Simulation summary

ordered GaP0.2As0.8 in I-4 / HISS / elastic constant C13 56.89 GPa / elastic constant C33 135.0 GPa / elastic constant C44 69.07 GPa / νH 0.229 / empirically predicted hardness HV 8.297 GPa / vL (polycrystal) 5.509 km/s
AgPd in P-6m2 / DFT-r2SCAN / elastic constant C13 97.70 GPa / elastic constant C33 237.6 GPa / elastic constant C44 34.19 GPa / νH 0.354 / vL (polycrystal) 4.287 km/s / polycrystalline shear wave velocity 2.035 km/s